Simulation summary

- PNO in Cc, +3% biaxial strain in the (001) plane: PET-OMAD-S (machine-learned potential) isotropic average of the lattice thermal conductivity tensor at 300 K 30.28 W/(m·K), average κ_L at 300 K (isotopically pure) 30.31 W/(m·K)
- germanium: PET-OMat-S (machine-learned potential) isotropic average of the lattice thermal conductivity tensor at 300 K 48.75 W/(m·K), average κ_L at 300 K (isotopically pure) 54.33 W/(m·K) [measured: thermal conductivity 0.59 W/(cm K), or 59 W/(m K) (diamond, 298 K)]